Simulation summary

C15 ZrCr₂
functional: MS2
lattice constant a: 7.085 Å
observed: a = 7.207 Å (C15 Cu2Mg type, high-temperature phase)

PbTaSe2 in P-6m2
functional: rVV10
formation energy: -0.59 eV/atom